First-principles data

LDA on r2SCAN+rVV10 geometries predicts that a Pbcn TiO₂ (100) slab model (α-PbO₂ prototype, 6 cation layers, no substrate) (Miller indices referred to a 4.5 × 5.5 × 4.9 Å cell, 3 H₂O adsorbed per 27 Å² surface cell on each side) (remark: not checked against measurements; these methods wrongly put other TiO2 phases below rutile) has an energy relative to the bulk rutile (P42/mnm) phase and free H2O at 0 K of -294.2 meV per cation and an energy of the crystal that it was cut from relative to the bulk rutile (P42/mnm) phase of -28.2 meV per cation.
PBEsol (partly with r2SCAN force constants) + T-matrix gives the point defect As_Zn in GaInZnO₄ (R3m, rhombohedral) (ordered structure, +3 charge state) (remark: not checked against measurements; the defect's scattering is probably a little low; a charged defect's resonance can depend on the cell's size; the real, disordered material conducts heat much less well) a lowest resonant phonon-scattering frequency (sharp or broad, from the scattering phase shifts) of 2.3 THz.
optB86b-vdW on r2SCAN geometries gives the point defect W_Al in Al₂Au (Fm3̄m, cubic) (rich limits from the elemental reference phases or the onset of spontaneous vacancy formation, neglecting secondary compound phases) (remark: not checked against measurements) a solution energy (Au-rich, W from bulk W) of 2.66 eV and a solution energy (Al-rich, W from bulk W) of 3.32 eV.
harmonic transition-state theory on RPBE//rev-vdW-DF2 predicts that the reaction Al(CH3CH(CH2)CH3)2(dmap)* → Al(CH3CH(CH2)CH3)2* + dmap* on Al/Cu-terminated η2-CuAl(001) (axes b < c < a) (dmap: 1-dimethylamino-2-propoxide) (remark: the barrier may be far too high, as the path may not begin at the reactant's lowest pose) has a log10 of the forward rate constant in s⁻¹ (200 °C) of 1.1, a log10 of the forward rate constant in s⁻¹ (300 °C) of 3.4, a log10 of the forward rate constant in s⁻¹ (400 °C) of 5.0, a log10 of the backward rate constant in s⁻¹ (300 °C, per site at unit coverages) of 4.3 and a log10 of the reaction probability per collision from the gas (300 °C) of -15.8.